DFT results

LAK on r²SCAN geometries run on amorphous InZnO_x (In/Zn = 1/3), O atom (bonded to 1 In and 2 Zn; 3.09 Å from the defect) at an O vacancy holding one H (charge -1; as H on metal; the missing O was bonded to 1 In and 3 Zn; nearest metals Zn at 1.5 Å, Zn at 1.9 Å, In at 2.2 Å, Zn at 2.7 Å and Zn at 2.9 Å) (remark: such values missed their lab check; a learned potential made the glass; it may ionize in a larger cell; metals trap two of the electrons, and in HSE06 such forms are almost never as stable as charge +1) finished: electric quadrupole coupling constant C_Q of the O-17 nucleus = 4.26 MHz
HSE06 on r²SCAN geometries run on amorphous InGaO_x (In/Ga = 1/2), O atom (bonded to 3 Ga; 3.94 Å from the defect) at an O vacancy (charge 0; the missing O was bonded to 1 In and 2 Ga; nearest metals Ga at 1.7 Å, In at 1.8 Å, Ga at 2.4 Å, Ga at 3.4 Å and Ga at 3.4 Å) (remark: such values missed their lab check; a learned potential made the glass; it may ionize in a larger cell) finished: electric quadrupole coupling constant C_Q of the O-17 nucleus = 6.39 MHz
LAK on r²SCAN geometries run on amorphous Ga-Zn oxide (Ga:Zn = 1:5), O atom (bonded to 4 Zn; 3.69 Å from the defect) at an O vacancy holding one H (charge +1; as H on metal; the missing O was bonded to 1 Ga and 2 Zn; nearest metals Ga at 1.8 Å, Zn at 1.9 Å, Zn at 2.4 Å, Zn at 3.3 Å and Zn at 3.6 Å) (remark: such values missed their lab check; a learned potential made the glass) finished: electric quadrupole coupling constant C_Q of the O-17 nucleus = 1.85 MHz
LAK on r²SCAN geometries run on amorphous GaZnO_x (Ga/Zn = 5/1), O atom (bonded to 3 Ga at 1.83 to 1.93 Å) (the lower in coupling of 2 such), defect-free, quenched sample 8 (remark: such values missed their lab check; a learned potential made the glass) finished: electric quadrupole coupling constant C_Q of the O-17 nucleus = 5.03 MHz
HSE06 on r²SCAN geometries run on amorphous In-Ga-Zn-O (In:Ga:Zn = 3:1:1), O atom (bonded to 2 In and 2 Zn; 3.93 Å from the defect) at an O vacancy with one H 2.9 Å away (charge -1; as H on metal; the missing O was bonded to 2 In, 1 Ga and 1 Zn; the metals nearest to the vacant site are In at 1.4 Å, Ga at 1.7 Å, In at 2.5 Å, Zn at 2.5 Å and In at 3.6 Å) (remark: such values missed their lab check; a learned potential made the glass; metals trap two of the electrons, and in HSE06 such forms are almost never as stable as charge +1) finished: electric quadrupole coupling constant C_Q of the O-17 nucleus = -2.41 MHz
HSE06 on r²SCAN geometries run on amorphous InGaO_x (In/Ga = 1/1), O atom (bonded to 2 In and 1 Ga; 3.21 Å from the defect) at interstitial H (charge -1; as H on metal; nearest metals In at 1.8 Å, In at 2.1 Å, In at 3.1 Å, Ga at 3.3 Å and Ga at 3.3 Å) (remark: such values missed their lab check; a learned potential made the glass; usually not the lowest form at this charge; includes a lasting rearrangement of the glass) finished: electric quadrupole coupling constant C_Q of the O-17 nucleus = 2.94 MHz
r2SCAN meta-GGA run on amorphous In-Zn oxide (In:Zn = 5:1), O atom (bonded to 2 In and 1 Zn; to 3 In and 1 Zn without the defect; 2.92 Å from the defect) at interstitial H (charge -1; as H on metal; nearest metals Zn at 1.7 Å, In at 2.2 Å, In at 2.4 Å, Zn at 3.1 Å and In at 3.1 Å) (remark: such values missed their lab check; a learned potential made the glass; usually not the lowest form at this charge; includes a lasting rearrangement of the glass; the sign means little, as η is near 1) finished: electric quadrupole coupling constant C_Q of the O-17 nucleus = 5.19 MHz, quadrupolar asymmetry = 0.92
r2SCAN meta-GGA run on amorphous In-Ga oxide (In:Ga = 2:1), O atom (bonded to 2 In and 1 Ga; 2.32 Å from the defect) at interstitial H (charge +1; as a hydroxyl; nearest metals In at 2.4 Å, In at 2.4 Å, In at 3.0 Å, Ga at 3.1 Å and Ga at 3.1 Å) (remark: such values missed their lab check; a learned potential made the glass) finished: electric quadrupole coupling constant C_Q of the O-17 nucleus = 5.12 MHz, quadrupolar asymmetry = 0.16
LAK on r²SCAN geometries run on amorphous In-Ga-Zn-O (In:Ga:Zn = 1:3:2), O atom (bonded to 1 In, 1 Ga and 2 Zn at 1.93 to 2.22 Å), defect-free, quenched sample 6 (remark: such values missed their lab check; a learned potential made the glass) finished: electric quadrupole coupling constant C_Q of the O-17 nucleus = -2.76 MHz
r2SCAN meta-GGA run on amorphous Ga2O3, O atom (bonded to 3 Ga; 3.96 Å from the defect) at interstitial H (charge +1; as a hydroxyl; nearest metals Ga at 2.4 Å, Ga at 2.4 Å, Ga at 2.5 Å, Ga at 2.5 Å and Ga at 2.6 Å) (remark: such values missed their lab check; a learned potential made the glass) finished: electric quadrupole coupling constant C_Q of the O-17 nucleus = 6.45 MHz, quadrupolar asymmetry = 0.33
r²SCAN with semicore states run on amorphous InZnO_x (In/Zn = 1/5), O atom (bonded to 2 In and 1 Zn at 1.92 to 2.14 Å), defect-free, quenched sample 6 (remark: such values missed their lab check; a learned potential made the glass; the sign means little, as η is near 1) finished: electric quadrupole coupling constant C_Q of the O-17 nucleus = 3.42 MHz
HSE06 on r²SCAN geometries run on amorphous In-Ga-Zn-O (In:Ga:Zn = 4:1:1), O atom (bonded to 1 In, 1 Ga and 1 Zn; 3.29 Å from the defect) at an O vacancy with one H 3.6 Å away (charge -1; as H on metal; the missing O was bonded to 2 In, 1 Ga and 1 Zn; the metals nearest to the vacant site are Zn at 1.8 Å, In at 1.8 Å, Zn at 2.5 Å, In at 2.7 Å and In at 3.5 Å) (remark: such values missed their lab check; a learned potential made the glass; it may ionize in a larger cell; metals trap two of the electrons, and in HSE06 such forms are almost never as stable as charge +1) finished: electric quadrupole coupling constant C_Q of the O-17 nucleus = 6.03 MHz
LAK on r²SCAN geometries run on amorphous In-Ga oxide (In:Ga = 3:1), O atom (bonded to 2 In and 1 Ga; 2.99 Å from the defect) at an O vacancy holding one H (charge +1; as H on metal; the missing O was bonded to 3 In; nearest metals In at 2.2 Å, In at 2.5 Å, In at 2.6 Å, In at 2.8 Å and Ga at 3.0 Å) (remark: such values missed their lab check; a learned potential made the glass) finished: electric quadrupole coupling constant C_Q of the O-17 nucleus = 4.26 MHz
HSE06 on r²SCAN geometries run on amorphous InZnO_x (In/Zn = 1/1), O atom (bonded to 3 In; 3.63 Å from the defect) at an O vacancy (charge +2; the missing O was bonded to 3 In and 1 Zn; nearest metals Zn at 1.8 Å, In at 2.5 Å, In at 2.7 Å, In at 2.7 Å and Zn at 3.0 Å) (remark: such values missed their lab check; a learned potential made the glass; includes a lasting rearrangement of the glass) finished: electric quadrupole coupling constant C_Q of the O-17 nucleus = 6.15 MHz
LAK on r²SCAN geometries run on amorphous InGaO_x (In/Ga = 1/5), O atom (bonded to 3 Ga at 1.89 to 1.94 Å), defect-free, quenched sample 5 (remark: such values missed their lab check; a learned potential made the glass) finished: electric quadrupole coupling constant C_Q of the O-17 nucleus = 3.64 MHz
LAK on r²SCAN geometries run on amorphous In-Ga-Zn-O (In:Ga:Zn = 1:3:6), O atom (bonded to 1 Ga and 3 Zn; 3.29 Å from the defect) at an O vacancy holding one H (charge -1; as H on metal; the missing O was bonded to 1 Ga and 3 Zn; nearest metals Zn at 1.9 Å, Zn at 2.0 Å, Ga at 2.1 Å, Zn at 2.7 Å and Ga at 2.8 Å) (remark: such values missed their lab check; a learned potential made the glass; metals trap two of the electrons, and in HSE06 such forms are almost never as stable as charge +1) finished: electric quadrupole coupling constant C_Q of the O-17 nucleus = 2.29 MHz